First-principles data

According to r2SCAN on r2SCAN+rVV10 geometries, a free-standing (101) film of 8 cation layers cut from polar orthorhombic (Pca21) Hf0.5Zr0.5O2 (polar axis c, Hf and Zr in alternate planes, with 3 NH3 taken up on each face per 37 Å² cell) (remark: not checked against measurements) has a bulk energy of the parent phase with respect to monoclinic P21/c bulk of 54.6 meV per cation.